{"formula": "amorphous InGaZnO4", "case": "H atom (neighbours In at 1.79 Å (which has 4 O), Zn at 1.99 Å (4 O); nearest O at 2.77 and 2.79 Å) at interstitial H (charge -1; as H on metal; nearest metals In at 1.8 Å, Zn at 2.0 Å, Ga at 2.9 Å, Ga at 3.0 Å and Ga at 3.2 Å)", "xc": "DFT (r2SCAN)", "remark": "such values missed their lab check, which had only other elements; a learned potential made the glass; usually not the lowest form at this charge; includes a lasting rearrangement of the glass", "quadrupole coupling C_Q of ²H [MHz]": 0.060, "field-gradient asymmetry η": 0.09}